{"compound": "amorphous 1:4:1 indium-gallium-zinc oxide", "system": "O atom (bonded to 2 Ga and 1 Zn; 3.00 Å from the defect) at an O vacancy holding one H (charge +1; as H on metal; the missing O was bonded to 1 In, 2 Ga and 1 Zn; nearest metals Ga at 1.8 Å, Zn at 2.1 Å, Ga at 2.3 Å, In at 2.4 Å and Ga at 3.5 Å)", "method": "r²SCAN", "remark": "not checked against measurements; a learned potential made the glass; without the cell's charged background, about 0.2 eV higher per unit of positive charge; with the core hole its sign may differ", "O 1s BE shift (initial state only) vs. mean O BE of the defect-free film [eV]": -0.21, "initial-state O 1s core-level shift (CLS) from the same atom's binding energy in the pristine structure [eV]": 0.04}
{"compound": "beta-Ga₂O₃", "system": "N-Si pair (N_O–Si_Ga), charge 0, at a 4-fold site of O and a 4-fold site of Ga, Cs symmetry, local vibrational mode: the highest of 4, shared by the defect's N and Si", "method": "r²SCAN", "kinetic energy distribution (KED) fraction for the N atom in the defect": 0.67, "kinetic energy distribution (KED) fraction for the Si atom in the defect": 0.23}
{"compound": "substitutional Be on the W site in amorphous W₆₄B₂₀N₁₆", "system": "mean value over the sites sampled", "method": "r²SCAN", "remark": "not checked against measurements; a learned potential made the glass; sites were chosen for an easy hop of the host's atom", "solute–vacancy binding energy for an adjacent W vacancy (positive = attraction) [eV]": 0.03, "migration barrier into a neighboring W vacancy [eV]": 0.20, "ΔEa vs W self-diffusion, vacancy hop (barrier difference − binding) [eV]": -0.72}
{"compound": "surface decomposition of AlH(CH₃)* to Al(CH₃)* + H* on the Al termination of NiAl(100)", "method": "r2SCAN+rVV10//rev-vdW-DF2", "remark": "the same calculation in rev-vdW-DF2 missed its lab check", "reaction barrier measured from the adsorbed reactant [eV]": 0.46}
{"compound": "diamond cubic Si", "system": "Au-Ga pair (Au_Si–Ga_Si), total magnetization (μB): 1 for q = +1, 2 for q = 0", "method": "HISS", "remark": "the spin is unsure; such values missed their lab check", "energy released on relaxing charge state +1 from the equilibrium geometry of charge state 0 to its own [eV]": 0.10, "Huang–Rhys factor on the q = +1 potential energy surface, starting from the q = 0 structure": 6.4, "effective phonon energy ħΩ in charge state +1, along the +1/0 configuration coordinate [meV]": 16, "energy released on relaxing charge state 0 from the equilibrium geometry of charge state +1 to its own [eV]": 0.11, "Huang–Rhys factor on the q = 0 potential energy surface, starting from the q = +1 structure": 6.8, "effective phonon energy ħΩ in charge state 0, along the +1/0 configuration coordinate [meV]": 17}
{"compound": "V-substituted β-Ga₂O₃ (C2/m, V on Ga sites, V/(V+Ga) = 4.17 at.%, 1.6×10²¹ cm⁻³)", "system": "dopants: neutral and periodic, site neighbors: 6 O, lattice: undoped r2SCAN, site symmetry: m, SOC: off", "method": "TASK on r2SCAN geometries", "remark": "not checked against measurements", "lowest min.-spin V d-level centroid in the CB, E − E_VBM [eV]": 5.54, "minimum energy of the lowest spin-minority V d level in the CB, measured from the valence band maximum [eV]": 5.46, "upper band edge of the lowest minority-channel V d state in the conduction band relative to the VBM [eV]": 5.70, "percent occupancy of the lowest minority-spin V d resonant level in the conduction band [%]": 0.0, "percentage of the lowest minority-spin V d level in the conduction band residing on V [%]": 86}
{"compound": "a-InGaO (In:Ga = 3:1)", "system": "In atom (with a share of the trapped electrons; neighbours O at 2.10, 2.15 and 2.21 Å; nearest metal In at 3.07 Å; 2.59 Å from the defect) at interstitial H (charge -1; as a hydroxyl; nearest metals In at 2.6 Å, In at 2.6 Å, In at 2.9 Å, In at 3.2 Å and In at 3.5 Å)", "method": "r2SCAN ΔSCF", "remark": "not checked against measurements; a learned potential made the glass; metals trap two of the electrons, and in HSE06 such forms are almost never as stable as charge +1; without the cell's charged background, about 0.2 eV higher per unit of positive charge", "In 3d core-level shift (CLS) from the mean In binding energy in the pristine film [eV]": 0.11}
{"compound": "the reaction SiBr2N(CH3)2* → N(CH3)2* + SiBr2* on Si-terminated HfSi(210) (axes b < c < a)", "method": "harmonic transition-state theory on optB88-vdW//rev-vdW-DF2", "remark": "the same calculation in rev-vdW-DF2 missed its lab check on barriers; the barrier may be far too high, as the path may not begin at the reactant's lowest pose", "log10 of the reverse rate coefficient in s⁻¹ per surface site at 300 °C, for unit coverages of the reacting species": -0.4}
{"compound": "wurtzite GaN", "space_group": "P6₃mc, hexagonal", "system": "Au-on-Ga substitution (Au_Ga), charge +1, spin 3/2, about C3v symmetry, nucleus: N with 4 Ga at 1.94 to 1.95 Å, 4.92 Å from the atom with the most spin, mean of 3 alike", "method": "HSE06", "site-projected net spin of p character (PAW sphere) [electrons]": 0.018}
{"compound": "4H-SiC", "space_group": "P63mc", "system": "Si on C's site next to Si on C's site, 4H polytype, charge +1, spin 1/2, on the hexagonal site of C and the hexagonal site of C, about Cs symmetry", "method": "DD-PBE0 on HSE06 geometries", "total net spin on carbon atoms [electrons]": 0.29, "total net spin on silicon atoms [electrons]": 0.71}
{"compound": "the reaction SiH2Br2* → SiHBr2* + H* on Si-terminated Mo5Si3(110)", "method": "harmonic transition-state theory on r2SCAN+rVV10//rev-vdW-DF2", "remark": "the same calculation in rev-vdW-DF2 missed its lab check on barriers; it probably has a faster way to split; no saddle was found on the path", "log10(kf/s⁻¹) at 200 °C": 13.0, "log10(kf/s⁻¹) at 300 °C": 13.0, "log10(kf/s⁻¹) at 400 °C": 13.1, "log10 of the reverse rate coefficient in s⁻¹ per surface site at 300 °C, for unit coverages of the reacting species": 6.4, "log10 γ at 300 °C, γ = reaction probability per gas-surface collision": 0.0}
{"compound": "pristine InAs(110)", "system": "Cl atom (in Cl3Hf; bonded to Hf; Cl-Hf 2.29 Å) of the adsorbed product of the step HfCl4 → HfCl3* + Cl*, θ = 0.64 nm⁻²", "method": "PBEsol ΔSCF on r2SCAN+rVV10 geometries", "remark": "not checked against measurements; the product may have lower forms", "Cl 2p3/2 XPS chemical shift referenced to the Cl atom bonded to Hf in the free HfCl₄ molecule [eV]": -1.67}